Calculated properties

Cu₂BaO₂ (space group I4₁/amd) by a search for surface states (r2SCAN+rVV10) => theoretical extent of unoccupied surface states into the band gap 0.19 eV, theoretical extension of filled surface states into the gap from the valence band edge 0.04 eV, theoretical portion of the bandgap spanned by surface states 0.24 eV
Ga4As3P (space group P-43m), C on As's site by the study of a defect (r2SCAN, against HSE06's band edges) => energy of formation of the defect with the Fermi energy at the gap centre, in the growth limit that favours it 1.30 eV
VSCl (space group Pmmn) by r2SCAN+D4 => mass density 3.24 g/cm^3, energy relative to competing phases 61 meV per atom
TiCuF₆ (space group P1̄) by r2SCAN+rVV10 => net spin moment 0.00 μB/atom
LaSbO₃ (space group P2₁/m), (001) surface by r²SCAN => ionization energy 4.92 eV
MoFe2B4 (space group Immm), (110) surface by r²SCAN => surface energy γ 2.15 J/m²
TiSc (space group P6̄m2) by r2SCAN+rVV10 => mass density 3.73 g/cm^3, energy relative to competing phases 125 meV per atom, cohesive energy per atom 4.44 eV per atom, DOS at EF 1.14 per eV per atom
pyrochlore Ti₂Bi₂O₇ by HSE06 => formation enthalpy -2.22 eV per atom
Al₂ZnGeN₄ (space group I4̄2m), Agᵢ by a hydrogen-like model (on r2SCAN's band mass) (remark: a hydrogen-like estimate) => position of the defect's donor level below E_CBM 0.05 eV
ScVB4 (space group P6/mmm), (10-13) surface by PBEsol => vacuum work function 4.02 eV
Cu5Au4Al (space group P-1), (10-1) surface by r²SCAN => surface energy γ 1.23 J/m²
CoHf₃ (space group Cmcm), (021) surface, ISPIN = 1 by PBEsol => surface energy γ 2.15 J/m²
Sr₃N₂ (space group Ia3̄), Ge_N by the study of a defect (r2SCAN+rVV10, against HSE06's band edges) => energy of formation of the defect with the Fermi energy at the gap centre, in the growth limit that favours it 3.36 eV
Sr17MnCu18P18 (space group P3m1) by r²SCAN (remark: the magnetic order is undecided) => maximum local magnetic moment 4.25 Bohr magnetons, saturation magnetization 0.00 T, spin polarization ratio at the Fermi energy (absolute value) 0.00 %, E(lowest non-FM order) − E(FM) -3 meV per magnetic atom
AlCr₂TiC₂ (space group P6₃/mmc), (101̄4) surface by r²SCAN => surface energy γ 2.48 J/m²
MgAl2S4 (space group Pnma), (100) surface by r²SCAN => ionization energy 6.65 eV
AlBa₂Ge₂ (space group Ibam), (010) surface by r²SCAN => Ead of H using r²SCAN -0.31 eV
TlI-type SnS, Cᵢ by the study of a defect (r2SCAN+rVV10, against HSE06's band edges) => energy of formation of the defect with the Fermi energy at the gap centre, in the growth limit that favours it 3.32 eV, interstitial E_f at EF = Eg/2 (elemental chemical potential) 3.32 eV
LaAgC₂O₆ (space group Pmc2₁) by r2SCAN+rVV10 => net spin moment 0.00 μB/atom
defect chalcopyrite ZnGa2S4 (space group I-4) by r²SCAN => ion-clamped dielectric constant (r²SCAN) 5.51
Al₂Au₂Na (space group P4/nmm), (112) surface, slab: large by RPBE => oxygen adsorption energy calculated with the RPBE functional -2.009 eV
IrSb (space group P6₃/mmc) by r2SCAN+rVV10 => modulus of elasticity in shear 70 GPa, Young's modulus 186 GPa
Bi3AsTe2 (space group C2/c) by r2SCAN+rVV10 => mass density 8.60 g/cm^3, energy relative to competing phases 121 meV per atom, cohesive energy per atom 2.67 eV per atom, DOS at EF 0.47 per eV per atom
wurtz-stannite SnCdLi₂S₄ by a calculation of effective masses (r2SCAN on HSE06+D3's structure, without spin-orbit coupling) => splitting between the top two valence bands at the VBM 0.00 eV